Calculations on a vacancy of O next to a vacancy of O in wurtzite ZnO (space group P63mc) with hybrid DFT (HSE06) yield a μ_spin(q = +2) of 0 Bohr magnetons and a μ_spin(q = 0) of 0 Bohr magnetons.

Calculations on a tungsten-for-indium substitution adjacent to an aluminum-for-indium substitution (WIn–AlIn) in bixbyite In2O3 with PBE0 yield a pairing energy ((Al_In–W_In)^••• formed from Al_In^× + W_In^•••, positive = bound) of 0.18 eV.

Calculations on a (2 0 -1)-oriented surface of Tm11Ce4S22 (space group C2/m) (outermost layer 2 S (out of CeS3), subsurface Tm) with DFT (r2SCAN) yield a work function φ of 5.30 eV.

Calculations on a (0 0 1)-oriented surface of MoSnO2 (space group C2/m) (outermost layer half a layer of Sn, subsurface O) with r2SCAN+rVV10 yield a work function φ of 3.92 eV.

With hybrid DFT (HSE06), we obtain for a random alloy of Cu2GeSe1.467S1.533 (space group Imm2) a theoretical Eg of 0.33 eV.

Calculations on a (1 1 -2)-oriented surface of C10H8Br4CdN2 (space group P21/c) (outermost layer Br (out of HBr2), subsurface C3H3Br (out of C5H4Br), C2NH2 (out of C3NH2), CdC3H2Br (out of CdC4H2Br2), C2NH (out of C3NH2), C5H3Br (out of C5H4Br) and N, from the bulk band edges) with hybrid DFT (HSE06) yield a conduction band minimum below the vacuum level of 2.72 eV.

Calculations on the (11-20) surface of BaSrZn2O2Se2 (space group P3m1) (ending in BaSrZn2O2Se2 over BaSrZn2O2Se2) with DFT (r2SCAN) yield a theoretical surface band gap of 2.59 eV.

Calculations on O vacancy in Sn6SiO8 (space group F-43m) (site 16e at 0.9 0.9 0.9, in the growth that favours it most) with r2SCAN with HSE06 band edges (remark: further charges may be stable; The perfect crystal gains by a distortion that a defect or a carrier set off in another calculation, so it is probably unstable at 0 K, and these numbers are for the undistorted form) yield a defect formation energy at mid-gap of 0.92 eV.

With r2SCAN+rVV10 with HSE06 band edges, we obtain for a germanium vacancy defect (VGe) in Hg2GeO4 (space group Fddd) (reservoirs: phases into which the host would decompose) (remark: further charges may be stable) an E_form at the VBM (q = +3) of 1.79 eV, an E_form at the VBM (q = +2) of 2.62 eV, an E_form at the VBM (q = +1) of 3.42 eV, an E_form at the VBM (q = 0) of 4.75 eV, an E_form at the VBM (q = -1) of 6.71 eV and an E_form at the VBM (q = -2) of 8.85 eV.

Calculations on an interstitial carbon atom (C_i) in alpha-Si3N4 with hybrid DFT (HSE06) yield a (0/2-) defect level above the top of the valence band of 3.14 eV and a (0/2-) defect level below the bottom of the conduction band of 3.00 eV.

Calculations on SrSi2O5 (space group Cmce) with DFT (r2SCAN) yield a heat of formation of -3.06 eV/atom.

Calculations on a (1 0 1)-oriented surface of Pd2Fe (space group I4/mmm) (outermost layer half a layer of Fe, subsurface Pd) with DFT (r2SCAN) yield a work function φ of 4.40 eV.

Calculations on a (10-10)-oriented surface of TlPdEr (space group P-62m) (outermost layer half a layer of TlPdEr, subsurface Tl) with DFT (r2SCAN) yield a Pd surface-atom displacement along the outward normal, referenced to the slab center of -0.28 Å, a Tl surface-atom displacement along the outward normal, referenced to the slab center of 0.27 Å and an Er surface-atom displacement along the outward normal, referenced to the slab center of -0.46 Å.

Calculations on a nitrogen-for-oxygen substitution adjacent to a nitrogen-for-oxygen substitution (NO–NO) in Cu2O (space group Pn-3m) with hybrid DFT (HSE06) (remark: another spin is within 0.1 eV) yield a μ_spin(q = +1) of 3 Bohr magnetons and a μ_spin(q = 0) of 2 Bohr magnetons.

Calculations on an interstitial hydrogen atom (H_i) in alpha-SnSe (space group Pnma) with hybrid DFT (HSE06) yield a (1+/1-) defect level above the top of the valence band of 0.84 eV and a (1+/1-) defect level below the bottom of the conduction band of 0.20 eV.

Calculations on Ni on Sn's site in chalcopyrite ZnSnN2 (space group I-42d) with r2SCAN with HSE06 band edges yield a (2+/1+) defect level above the top of the valence band of 0.24 eV, a (2+/1+) defect level below the bottom of the conduction band of 0.93 eV, a (1+/0) defect level above the top of the valence band of 0.66 eV, a (1+/0) defect level below the bottom of the conduction band of 0.51 eV, a (0/1-) defect level above the top of the valence band of 0.95 eV and a (0/1-) defect level below the bottom of the conduction band of 0.22 eV.

With hybrid DFT (HSE06), we obtain for a (1 3 1)-oriented surface of In3Sc2YSe6 (space group C2/m) (outermost layer 2 Se, subsurface YSc2In3Se2, from the bulk band edges) a conduction band minimum below the vacuum level of 2.88 eV.

With hybrid DFT (HSE06), we obtain for a tantalum-for-tin substitution adjacent to a nitrogen-for-oxygen substitution (TaSn–NO) in rutile SnO2 (space group P42/mnm) (remark: N_O–Ta_Sn(+6) may not be converged; the host may rearrange around N_O–Ta_Sn(+6); N_O(+5) can rearrange into a lower defect; N_O(+5) may not be converged; the host may rearrange around N_O(+5)) a pairing energy ((N_O–Ta_Sn)^•••••• formed from N_O^••••• + Ta_Sn^•, positive = bound) of -0.51 eV.

With r2SCAN+rVV10 with HSE06 band edges, we obtain for an oxygen-for-sulfur substitution (OS) in greenockite (CdS) (at the defect's most favorable μ limit) an E_form at the VBM (q = +2) of 1.28 eV, an E_form at the VBM (q = 0) of 0.49 eV and an E_form at the VBM (q = -1) of 3.49 eV.

With hybrid DFT (HSE06), we obtain for an oxygen vacancy defect adjacent to a tungsten-for-hafnium substitution (VO–WHf) in ordered Hf0.5Zr0.5O2 (space group Pc) (ordered alloy) (remark: some electrons of W_Hf–v_O(-4) may be the host's own; some electrons of W_Hf(-6) may be the host's own; W_Hf(-6) may not be converged; the host may rearrange around W_Hf(-6)) a pairing energy (EF at the CBM, positive = bound) of 0.92 eV.

With hybrid DFT (HSE06), we obtain for a (1 0 0)-oriented surface of Ru2MgO6 (space group P42/mnm) (outermost layer 2 O, subsurface O, from the bulk band edges) a conduction band minimum below the vacuum level of 5.95 eV.

Calculations on Ga vacancy in AgGaGeS4 (space group I-4) (in the growth that favours it most) with r2SCAN with HSE06 band edges (remark: further charges may be stable) yield a defect formation energy at mid-gap of 2.12 eV.

Calculations on a chlorine-for-sulfur substitution (ClS) in CuHoS2 (space group Pnma) (4c (0.3, 0.25, 0.26)) with r2SCAN with HSE06 band edges (remark: further charges may be stable; 4f levels left out) yield a (1+/1-) defect level above the top of the valence band of 2.56 eV and a (1+/1-) defect level below the bottom of the conduction band of 0.07 eV.

With r2SCAN with HSE06 band edges, we obtain for an oxygen interstitial (O_i) in K2CdSe2O6 (space group R-3m) (remark: further charges may be stable) a no. of unpaired electrons for defect charge +1 of 1, a no. of unpaired electrons for defect charge 0 of 0.00, a no. of unpaired electrons for defect charge -1 of 1 and a no. of unpaired electrons for defect charge -2 of 0.00.

Calculations on a chlorine-for-oxygen substitution (ClO) in Bi6TeO12 (space group R-3) (18f site at (0.04, 0.2, 0.39)) with r2SCAN+rVV10 with HSE06 band edges yield a (1+/1-) defect level above the top of the valence band of 2.04 eV and a (1+/1-) defect level below the bottom of the conduction band of 1.49 eV.

With DFT (r2SCAN), we obtain for dilute-limit Sb incorporation in ThSi2-type YSi2 (remark: it replaces Si; with a chemical potential of 0.0 eV for the replaced atom) a heat of solution with respect to the pure elemental solute of 1.26 eV.

Calculations on a thulium-for-antimony substitution (TmSb) in CsSbPo2 (space group P21/c) with hybrid DFT (HSE06) (remark: further charges may be stable; 4f levels left out) yield a (2+/0) defect level above the top of the valence band of 0.12 eV and a (2+/0) defect level below the bottom of the conduction band of 0.63 eV.

With r2SCAN+rVV10 with HSE06 band edges, we obtain for a selenium vacancy defect (VSe) in ZrAc2Cs2Se6 (space group C2/m) (crystallographic position 8j, x/a = 0.21, y/b = 0.15, z/c = 0.69) (remark: further charges may be stable) a no. of unpaired electrons for defect charge +2 of 0.00 and a no. of unpaired electrons for defect charge +1 of 1.

With r2SCAN with HSE06 band edges, we obtain for a sulfur vacancy defect (VS) in Mg6Se5S (space group C2/m) (remark: further charges may be stable) a (2+/1+) defect level above the top of the valence band of 2.10 eV, a (2+/1+) defect level below the bottom of the conduction band of 0.67 eV, a (1+/0) defect level above the top of the valence band of 2.28 eV and a (1+/0) defect level below the bottom of the conduction band of 0.50 eV.

With r2SCAN+rVV10 with HSE06 band edges, we obtain for Cl vacancy in RbCdCl3 (space group Pnma) (site 4c at 0.33 0.25 0.5) an emission bandwidth at 300 K for hole capture by a center of charge -1 of 0.63 eV.

With hybrid DFT (HSE06), we obtain for Hf3ZrS8 (space group R-3m) a theoretical monolayer energy gap of 2.06 eV.

With hybrid DFT (HSE06), we obtain for a magnesium-for-hafnium substitution adjacent to a carbon-for-oxygen substitution (MgHf–CO) in monoclinic HfO2 (space group P21/c) (remark: the host may rearrange around C_O–Mg_Hf(+4); C_O–Mg_Hf(+4) may not be converged) a (4+/2+) defect level above the top of the valence band of 2.43 eV and a (4+/2+) defect level below the bottom of the conduction band of 3.26 eV.